DFT results

hexagonal Rh$_{6}$PbGeAs$_{3}$ (P$\bar{6}$m2) / r²SCAN / net moment 0.00 μB per atom
monoclinic LuYC$_{2}$Br$_{2}$ (Cm) / r²SCAN+rVV10 / net moment 0.00 μB per atom
tetragonal La$_{2}$ThO$_{4}$Se (P4/mmm) / r²SCAN / energy of formation -3.69 eV per atom
SrRhP (P63/mmc) / r²SCAN / density 5.73 g/cm³ / energy above competing phases 118 meV/atom / cohesive energy 4.57 eV/atom / states at Fermi level 0.91 per eV per atom
Y2RuH2 (I4/mmm), wavelength: 633, thickness: 10 / GGA-PBE / chroma C* 17 / share of sunlight that a flat surface absorbs 49 % / share of daylight that a film 10 nm thick passes 34 % / width of the hyperbolic range of photon energy 0.00 eV
tetragonal CaPaP$_{2}$ (I4$_{1}$/amd) / r²SCAN / volume 23.4 Å³ per atom
(NO2)BrF6 (R-3) / r²SCAN+D4 / net moment 0.00 μB per atom
hexagonal BaMo$_{3}$N$_{6}$ (P6$_{3}$22) / r²SCAN / volume 14.8 Å³ per atom
cubic KBa$_{4}$B$_{3}$P$_{6}$ (Im$\bar{3}$m) / r²SCAN / volume 30.6 Å³ per atom
hexagonal strontium telluride (P6$_{3}$/mmc) / r²SCAN / calculated Kane energy of the transition across the least direct gap 0.31 eV
rhombohedral double perovskite Ba$_{2}$BiSbO$_{6}$ / r²SCAN, of the electrons alone, at long wavelengths / refractive index 2.214 / birefringence 0.031
rhombohedral HfZr$_{2}$B$_{2}$C$_{2}$ (R$\bar{3}$m) / r²SCAN / net moment 0.00 μB per atom